Calculated properties

- zirconium(IV) silicate (space group I41/amd), molybdenum substituting for zirconium (MoZr), using elemental reference phases for the atomic chemical potentials: HSE06 (remark: a hybrid suits this metal reservoir poorly; not checked against measurements) ΔE_f(q = -2) with the Fermi energy at the VBM 17.08 eV
- the reaction NbF5* + Si* → NbF4* + SiF* on Si-terminated NbSi2(10-12) precovered with 13.7 Si per nm², 1.53 nm² cell: r2SCAN+rVV10//rev-vdW-DF2 (remark: the same calculation in rev-vdW-DF2 missed its lab check on clean surfaces' barriers; a ligand has nearly left the adsorbed molecule; the surface itself rearranges; the layer has a lower arrangement that the search missed) E_a relative to separately adsorbed reactants 0.81 eV